DFT results

Formula, Space group, Case, Theory, Result, measured
TaNbAsP, "Imm2, No. 44", -, PET-OMat-S (machine-learned potential), softest optical mode frequency at q = 0 (negative if unstable) 134.8 1/cm, -
Cd3HgTe4, R3m, -, PBEsol, softest optical mode frequency at q = 0 (negative if unstable) 19.77 1/cm, -
CdSbAs, P3m1, -, PET-OMAD-S (machine-learned potential), softest optical mode frequency at q = 0 (negative if unstable) 92.36 1/cm, -
CoPt₂NiSi₂, "R3m, No. 160", -0.75% biaxial strain in the (0001) plane, r2SCAN, softest optical mode frequency at q = 0 (negative if unstable) 101.0 1/cm, -
tetracalcium trialuminate (Ca₄Al₆O₁₃), "I4̄3m, No. 217", -, PBEsol, softest optical mode frequency at q = 0 (negative if unstable) 69.89 1/cm, -
ZrTiPd, "P4/nmm, No. 129", -0.8% biaxial strain in the (001) plane, HSE06, softest optical mode frequency at q = 0 (negative if unstable) 81.23 1/cm, -
V₇Ge, "Pm3̄, No. 200", -, MACE-MPA-0 (machine-learned potential), softest optical mode frequency at q = 0 (negative if unstable) 108.1 1/cm, -
scandium tantalate (ScTaO₄), "I4̄m2, No. 119", "-2.25% uniaxial strain along [001], other dimensions held", LDA, softest optical mode frequency at q = 0 (negative if unstable) 117.6 1/cm, -
Sb3GaN4, P3m1, -, MACE-MPA-0 (machine-learned potential), softest optical mode frequency at q = 0 (negative if unstable) 35.37 1/cm, -
CsRbPb₂I₆, "Pmn2₁, No. 31", -, PET-OMat-S+D3(BJ) (machine-learned potential), softest optical mode frequency at q = 0 (negative if unstable) 17.59 1/cm, -
18R-zinc sulfide, -, -, r2SCAN, "softest optical mode frequency at q = 0 (negative if unstable) 43.27 1/cm; relative permittivity ε_r (electronic contribution, averaged over directions) 5.415; polarization-averaged long-wavelength refractive index 2.327; n_e − n_o 0.008", "ZnS (phase not stated): refractive index = 2.356 (298 K); ZnS (wurtzite, P63mc): size of the birefringence = 0.004 (single crystal, at 1400 nm); ZnS (zincblende, F-43m): electronic permittivity = 5.105 (polycrystal, CVD multispectral grade, high-frequency limit)"
infinite-layer SrCuO2, P4/mmm, +2.25% uniaxial strain along [100], PBEsol, softest optical mode frequency at q = 0 (negative if unstable) 144.8 1/cm, -
Mg3SnO, Pm-3m, -, HSE06, softest optical mode frequency at q = 0 (negative if unstable) 159.1 1/cm, -
beta-gallium selenide, -, -, HSE06+D3, softest optical mode frequency at q = 0 (negative if unstable) 12.57 1/cm, -
CoSn₄, "Ccce, No. 68", on the lattice of AuSn4, PBEsol, softest optical mode frequency at q = 0 (negative if unstable) 26.40 1/cm, -
MgIrAgAl, "F4̄3m, No. 216", -, MACE-MPA-0 (machine-learned potential), softest optical mode frequency at q = 0 (negative if unstable) 108.7 1/cm, -